At the HSE06 hybrid DFT level, triclinic Pb2IrBr8 in No. 2 shows a calculated band gap of 0.67 eV.

At the HSE06 hybrid DFT level, C16H18Cl2N2Pd in P-1 shows a calculated band gap of 3.38 eV.